With r²SCAN, we obtain for an O atom (of a hydroxyl; neighbours Ga at 1.87 Å (which has 4 O), Zn at 2.03 Å (4 O); H at 0.976 Å; 0.98 Å from the defect) at interstitial H (charge -1; as a hydroxyl; nearest metals Ga at 2.3 Å, Zn at 2.4 Å, Ga at 2.6 Å, Ga at 2.7 Å and Zn at 2.8 Å) in amorphous Ga-Zn oxide (Ga:Zn = 1:2) (remark: not checked against measurements; a learned potential made the glass; it may ionize in a larger cell; metals trap two of the electrons, and in HSE06 such forms are almost never as stable as charge +1; without the cell's charged background, about 0.2 eV higher per unit of positive charge; with the core hole its sign may differ) an initial-state O 1s binding-energy shift (relative to its element's mean in the defect-free film) of 0.63 eV and an initial-state O 1s binding-energy shift (relative to the same atom without the defect) of 0.24 eV.